Calculated properties

HSEsol run on (001) SnPb4Te5 surface (I4/mmm), 16.0 Å film finished: ionization energy = 4.6 eV
r²SCAN run on (100) InCd2CuS4 surface (I-42m), 5.6 Å film finished: ionization energy = 5.1 eV
BEEF-vdW run on Na3GaI4 (I4/mmm), (100) surface, 16.0 Å film finished: ionization energy = 5.3 eV
TM run on (010) B4NP2As surface (Cm), 6.1 Å film finished: ionization energy = 5.7 eV